Computed values

Formula	Space group	Method	Remark	Alloy formation enthalpy from the P-3m1 parent compounds CaAl2Ge2 and CaSn2Ge2 [meV per atom]
Ca2AlSn3Ge4	#8	HSE06	doubtful: the cell and its end members may not have kept one structure	33.06